Simulation summary

GaAl2N3 (Immm), +0.75% biaxial strain in the (010) plane
functional: PBEsol on HSE06 bands with spin–orbit coupling
electron mobility at 300 K (mean over directions): 453.7 cm²/(V s)
electron mobility at 300 K (in the strained plane, on average): 404.8 cm²/(V s)
electron mobility at 300 K (normal to the strained plane): 551.4 cm²/(V s)
hole mobility at 300 K (mean over directions): 103.4 cm²/(V s)
hole mobility at 300 K (in the strained plane, on average): 126.9 cm²/(V s)
hole mobility at 300 K (normal to the strained plane): 56.50 cm²/(V s)

Mg4Ag3RbSb4 (I4mm, no. 107)
functional: r2SCAN
density of states within about 0.4 eV of the Fermi level: 0.199 states/eV per atom

Rb2CsBr3 (P-3m1, no. 164)
functional: N12
hole mass (harmonic mean over directions): 1.625 m_e
shear modulus (Hill average): 6.06 GPa
Young's modulus (Hill average): 15.37 GPa
elastic constant C11: 18.38 GPa
elastic constant C12: 6.12 GPa

ZnCdHg2Te4 (I-4, no. 82)
functional: PBEsol
bulk modulus: 44 GPa

IrSi2 (Pnnm)
functional: HSE06
calculated band gap: 0.00 eV

Al3RuFe2 (P4/mmm, no. 123)
functional: MGGAC
calculated band gap: 0.00 eV

BiCaO2I (I4mm, no. 107)
functional: DD-r2SCANH
calculated band gap: 3.47 eV

ordered Sr0.25Ca0.75Ge (Cm, no. 8), -1% uniaxial strain along [100]
functional: r2SCAN
volume: 25.6 Å³/atom

WZ AlAs, +2.4% uniaxial strain along [0001], other dimensions held
functional: EV93
calculated smallest direct gap: 2.196 eV
experiment: unstrained AlAs (F-43m): smallest direct gap = 3.13 eV

wurtzite BP (P6_3mc, no. 186), -1.6% uniaxial strain along [11-20]
functional: r2SCAN
lowest optical phonon at the zone centre (negative if imaginary): 224.9 cm⁻¹

ZnSrO2 (R-3m, no. 166)
functional: RPA@r2SCAN
formation energy: -2.19 eV/atom

Al3GaSb3As (Pmm2, no. 25)
functional: PBE0-1/3
lowest optical phonon at the zone centre (negative if imaginary): 67.40 cm⁻¹